Mg6CdZnO8 in C2/m, +0.75% uniaxial strain along [100]
functional: vdW-DF
hole effective mass (harmonic mean over directions): 1.126 m_e
energy difference ΔE with respect to the unstrained lattice: 0.509 meV/atom
uniaxial stress (+ tensile, − compressive): 2.000 GPa

Br12PtRb4Ti in P-3m1, (0001) biaxial strain, ε = -0.8%
functional: DFT-PBEsol
remark: doubtful
hole effective mass (harmonic mean over directions): 1.213 m_e

ordered MoS0.25Se1.75 in Cm, uniaxial strain ε = -0.8% along [010]
functional: PBE+D3(BJ)
hole effective mass (harmonic mean over directions): 0.923 m_e
energy difference ΔE with respect to the unstrained lattice: 0.766 meV/atom
uniaxial stress (+ tensile, − compressive): -1.486 GPa

ordered Mg0.5Zn0.5O in Cm, under uniaxial strain of +4.5% in the [001] direction, other dimensions fixed
functional: DFT (r2SCAN)
hole effective mass (harmonic mean over directions): 0.957 m_e

GeO in P4/nmm
functional: r²SCAN+SOC
hole effective mass (harmonic mean over directions): 1.336 m_e

ordered MgIn0.5Al1.5O4 in Cm, (100) biaxial strain, ε = -0.8%
functional: DFT-PBEsol
hole effective mass (harmonic mean over directions): 3.594 m_e
energy difference ΔE with respect to the unstrained lattice: 1.599 meV/atom
mean biaxial stress (tension positive): -2.835 GPa

GaAlAs2 in P3m1, -0.75% biaxial strain in the (0001) plane
functional: DFT-PBE
hole effective mass (harmonic mean over directions): 0.171 m_e

CdO6Si2Sn in C2/c, (001) plane strained biaxially by +2.4%, remaining dimensions unchanged
functional: TPSS
hole effective mass (harmonic mean over directions): 1.448 m_e

AlTaO4 in Cmmm
functional: WC
hole effective mass (harmonic mean over directions): 1.657 m_e

CdSnCl4 in C2/m
functional: rev-vdW-DF2
hole effective mass (harmonic mean over directions): 1.669 m_e

Al2O6SnSr in R32
functional: SCAN
remark: doubtful
hole effective mass (harmonic mean over directions): 2.298 m_e

ordered W0.25Mo0.75S2 in Imm2
functional: DFT (LDA)
hole effective mass (harmonic mean over directions): 0.665 m_e